{"formula": "gaseous SiHCl2", "case": "name: dichlorosilyl radical", "xc": "ωB97X-D3(BJ)", "r(Si-H) [Å]": 1.485, "central atom–ligand distance d(Si–Cl) [Å]": 2.045, "angle subtended at Si by two Cl atoms [deg]": 110, "angle Cl-Si-H [deg]": 108}
{"formula": "silyl-transfer reaction SiHCl₃ + Si₂H₆ → SiH₃SiCl₃ + SiH₄ in the gas phase", "xc": "ωB97X-D3(BJ)", "length of the first reactant's silicon–hydrogen bond undergoing reaction [Å]": 1.47, "Si–H Mayer bond order in the first reactant (reacting bond)": 0.94, "Si partial charge in the first reactant (Hirshfeld scheme) [e]": 0.35, "length of the reacting Si–Si bond in the second reactant [Å]": 2.33, "Mayer bond order for the Si-Si bond of the second reactant that undergoes reaction": 0.95, "Hirshfeld charge of the reacting Si atom in the second reactant [e]": 0.2}
{"formula": "gaseous SiHBr3", "xc": "PBE0-D3(BJ)", "d(Si-H), centre to ligand [Å]": 1.471, "d(Si-Br), centre to ligand [Å]": 2.196, "q(Si) of the central atom, IAO [e]": 0.80, "net Bader charge on the Si center [e]": 2.68}
{"formula": "transition state for the gas-phase silylation reaction SiH₃N(CH₃)₂ + SiH₂Cl₂ → CH₃N(CH₃)SiH₂SiHCl₂ + H₂", "case": "via the spin-singlet route", "xc": "ωB97X-D3(BJ)", "Si-H distance (shorter breaking bond) [Å]": 1.69, "Si-H Mayer bond order (shorter breaking bond)": 0.48, "Si-H distance (longer breaking bond) [Å]": 1.85, "Si-H Mayer bond order (longer breaking bond)": 0.33, "d(Si–Si) of the forming bond [Å]": 2.53, "Mayer bond order (MBO) of the Si–Si bond being formed": 0.61}
{"formula": "second intermediate in the aqueous cleavage of the Si-H bond of Si(BH3⁻)(SiH3)(OH)-H (a cluster model of silicon with boron) by OH⁻", "case": "3 further explicit waters, etchant at 1 mol/L, associative path; at this point: with the bond broken and a new group on the center", "xc": "B3LYP-D4/C-PCM", "remark": "continuum solvation is poor at so high a charge", "Si–H distance to the leaving group [Å]": 3.563}
{"formula": "the reactant complex of the gas-phase oxidative addition Co(CO)3 + SiH2Cl2 → CoH(SiHCl2)(CO)3", "case": "doublet", "xc": "ωB97X-D3(BJ)", "r(Si–H) of the scissile bond [Å]": 1.47, "silicon-hydrogen bond order from Mayer analysis for the bond that the reaction breaks": 0.94, "Co–Si distance (bond formed in the reaction) [Å]": 2.28, "bond order (Mayer) of the Co–Si bond formed on going from reactants to products": 0.74, "Co–H distance (bond formed in the reaction) [Å]": 3.16, "bond order (Mayer) of the Co–H bond formed on going from reactants to products": 0.00}
{"formula": "first intermediate in the aqueous cleavage of the Si-H bond of Si(OSiH3)2(SiH3)-H (a cluster model of silicon's native oxide) by HF2⁻", "case": "3 further explicit waters, etchant at 1 mol/L, associative path; at this point: adduct", "xc": "B3LYP-D4/C-PCM", "Si–H distance to the leaving group [Å]": 1.481}
{"formula": "gaseous SiH2(NMe2)2", "xc": "PBE0-D3(BJ)", "d(Si-H), centre to ligand [Å]": 1.493, "d(Si-N), centre to ligand [Å]": 1.713, "q(Si) of the central atom, IAO [e]": 1.05, "net Bader charge on the Si center [e]": 2.95}
{"formula": "gaseous SiH2(OEt)2", "case": "name: diethoxysilane", "xc": "ωB97X-D3(BJ)", "central atom–ligand distance d(Si–H) [Å]": 1.483, "central atom–ligand distance d(Si–O) [Å]": 1.641, "angle subtended at Si by two H atoms [deg]": 114, "smallest H–Si–O bond angle [deg]": 105, "widest angle at silicon between Si–H and Si–O bonds [deg]": 110, "angle subtended at Si by two O atoms [deg]": 113}
{"formula": "transition state for gas-phase ligand exchange between SiH₂Cl₂ and SiH₃N(CH₃)₂ to give SiHCl₂N(CH₃)₂ and SiH₄", "case": "via the spin-singlet route", "xc": "ωB97X-D3(BJ)", "breaking Si–H bond length [Å]": 1.78, "MBO of the breaking Si–H bond": 0.40, "breaking Si–N bond length [Å]": 1.98, "MBO of the breaking Si–N bond": 0.59, "r(Si–N) for the bond being formed [Å]": 1.82, "forming-bond Si-N Mayer BO": 0.83}
{"formula": "gaseous SiH2F(NsBu2)⁺", "case": "doublet, cation of: (di-sec-butylamino)fluorosilane", "xc": "ωB97X-D3(BJ)", "central atom–ligand distance d(Si–H) [Å]": 1.464, "r(Si-F) [Å]": 1.584, "r(Si-N) [Å]": 1.826, "smallest F–Si–H bond angle [deg]": 111, "widest angle at silicon between Si–F and Si–H bonds [deg]": 112, "angle F-Si-N [deg]": 104}
{"formula": "vapor-phase reaction of Ir(acac)(CO)₂ with SiH₄ to form the oxidative-addition product IrH(SiH₃)(acac)(CO)₂", "case": "acac: acetylacetonate", "xc": "ωB97X-D3(BJ)", "silicon–hydrogen distance across the broken bond in the product [Å]": 2.66, "Mayer bond index for the cleaved Si-H bond in the product": 0.07, "new Ir–Si bond length in the product [Å]": 2.36, "Mayer's bond order for the new iridium-silicon bond in the reaction product": 0.93, "new Ir–H bond length in the product [Å]": 1.61, "Mayer's bond order for the new iridium-hydrogen bond in the reaction product": 0.82}
{"formula": "second intermediate in the aqueous cleavage of the Si-H bond of Si(NH2)3-H (a cluster model of hydrogen-rich nitride or polysilazane) by water", "case": "3 further explicit waters, in pure water, associative path; at this point: adduct", "xc": "B3LYP-D4/C-PCM", "Si–H distance to the leaving group [Å]": 1.525}
{"formula": "gaseous SiH(OSiH3)", "case": "name: hydrido(siloxo)silicon", "xc": "ωB97X-D3(BJ)", "central atom–ligand distance d(Si–H) [Å]": 1.542, "central atom–ligand distance d(Si–O) [Å]": 1.646, "H-Si-O angle (at the central atom) [degrees]": 98}
{"formula": "first intermediate in the aqueous cleavage of the Si-H bond of Si(OH)F2-H by HF2⁻", "case": "3 further explicit waters, etchant at 1 mol/L, associative path; at this point: adduct", "xc": "B3LYP-D4/C-PCM", "Si–H distance to the leaving group [Å]": 1.473}
{"formula": "the first transition state in the aqueous cleavage of the Si-H bond of Si(SiH3)3-H (a cluster model of silicon) by HF2⁻", "case": "3 further explicit waters, etchant at 1 mol/L, associative path; at this point: Si-F forms and 2 H transfers", "xc": "B3LYP-D4/C-PCM", "Si–H distance to the leaving group [Å]": 1.487, "magnitude of the imaginary vibrational frequency [cm-1]": 139, "bond-forming Si–F distance [Å]": 2.110, "∠(forming bond, bond to LG) [deg]": 81}